{"compound": "monoclinic MgCu2SnSSe3", "space_group": "Cm", "method": "GGA-PBEsol", "lowest zone-center optical phonon frequency (negative if imaginary) [cm^-1]": 54.69}
{"compound": "rutile tin dioxide", "space_group": "P4_2/mnm", "system": "at 10 GPa", "method": "GGA-PBEsol", "remark": "doubtful", "theoretical band-gap energy [eV]": 1.38, "expt.": "SnO2 (P42/mnm) at ambient pressure: band gap = 3.5 eV (approximate)"}
{"compound": "tetragonal LiYS2", "space_group": "I4_1/amd", "method": "SCAN", "heat of formation [eV atom⁻¹]": -2.15}
{"compound": "cubic NbPd2Sn", "space_group": "Fm-3m", "method": "r²SCAN", "density [g/cc]": 10.30, "mean nearest-neighbour (NN) spacing [Å]": 2.811, "unit-cell edge length a [Å]": 6.492, "⟨d_NN⟩ (Nb site, 8-fold coordination) [Å]": 2.811}